Calculated properties

## monoclinic Mn5Fe5B4Si2 in #8, biaxially strained by -1% in the (001) plane
PBEsol results
net spin moment: 1.00 μ_B/atom

## VPtTe4 in P2/m, +0.75% uniaxial strain along [001]
LDA results
net spin moment: 0.26 μ_B/atom

## Ba2ZrMoO6 in Fm-3m, -2.4% uniaxial strain along [111]
LDA results
net spin moment: 0.00 μ_B/atom

## KFeZr2O6 in P4/mmm
PBEsol results
net spin moment: 0.50 μ_B/atom

## orthorhombic FeNiB2 in #74
PBE results
net spin moment: 0.20 μ_B/atom

## tetragonal SrMn4O6 in #115
r2SCAN results
net spin moment: 0.00 μ_B/atom

## GdYN2 in P-6m2
AM05+U results
net spin moment: 1.75 μ_B/atom

## vanadium(IV) oxide(B), biaxially strained by -1% in the (100) plane
PBE results
net spin moment: 0.33 μ_B/atom